First-principles data

r2SCAN, of the electrons alone, at long wavelengths gives ZrGeO4 in I41/a a RI of 2.128 and a birefringence of 0.058. r²SCAN gives CaAg2GeSe4 in I-42m a formation energy of -0.70 eV/atom.